Calculated properties

formula  space group  functional  largest atomic moment [μB]  magnetisation [T]  size of the spin polarisation at Fermi level [%]  lead of parallel spins over the best other order [meV per magnetic atom]
titanium monotelluride (TiTe)  P6_3/mmc  r2SCAN+rVV10  1.29  0.00  0.00  -92